Simulation summary

Calculations on the reaction O-H* + Hf(NEtMe)4 → O-Hf(NEtMe)3* + HNEtMe (Hf(NEtMe)4 = tetrakis(ethylmethylamido)hafnium) at a full inhibitor layer of acetylacetone (enol) (bound by Hacac + OH* → C5H7O2* + H2O; 3.3 per nm²) on a-HfO₂ (6.7 OH/nm²) (10 Pa gas pressure, 1.19 nm² cell) with transition-state theory on r2SCAN+rVV10 (remark: not checked against measurements; a surface atom is drawn up, over an unknown barrier; an unconfirmed saddle; crowded by its periodic images; one patch of a glass that a learned potential made; with estimated vibrations) yield a base-10 logarithm of the per-site net rate in s⁻¹ at 150 °C, assuming no competing reactions of -21.9, a base-10 logarithm of the per-site net rate in s⁻¹ at 250 °C, assuming no competing reactions of -19.1 and a base-10 logarithm of the per-site net rate in s⁻¹ at 350 °C, assuming no competing reactions of -17.2.

Calculations on a Li_Ga center in wurtzite gallium nitride (space group P6₃mc) (charge 0, Cs but nearly C3v symmetry, atom: the defect's Li, with 4 N as neighbours) with r2SCAN yield a maximum eigenvalue of the atom's 3×3 on-site Hessian block (all other atoms frozen) of 5.78 eV/Å², an on-site IFC (intermediate axis, other atoms fixed) of 3.94 eV/Å² and a self-force constant along the softest principal axis with the rest of the lattice frozen of 2.63 eV/Å².

With r2SCAN+rVV10, we obtain for wurtzite AlN with Ca on 8.33% of the cation sites and Zr on 8.33% of the cation sites ((0001) film at +1% biaxial strain, one quasi-random Al40Ca4Zr4N48 cell, single domain) (remark: not checked against measurements) a 33 component of the piezoelectric stress tensor e of 1.97 C/m2, a 31 component of the piezoelectric stress tensor e of -0.60 C/m2, a 15 component of the piezoelectric stress tensor e of -0.29 C/m2 and a clamped-film piezoelectric coefficient e31,f of -1.45 C/m2.

With harmonic transition-state theory on optB88-vdW//rev-vdW-DF2, we obtain for the decomposition of MoBr₂* to MoBr* + Br* over silicon-terminated tetragonal MoSi₂(112) with preadsorbed oxygen (12.1 atoms/nm²) (simulation cell of 1.24 nm² in the surface plane) (remark: the same calculation in rev-vdW-DF2 missed its lab check on clean surfaces' barriers; the surface itself rearranges; the layer rearranges into a higher form than its reference, and a lower one may exist; the layer has a lower arrangement that the search missed; the saddle has no imaginary mode on a rigid slab; may include a further rebuilding of the surface; the products may have a lower form, or attract) a log₁₀(k_−1/s⁻¹), reverse step, per site with θ = 1 for each reacting adsorbate, T = 300 °C of 7.6.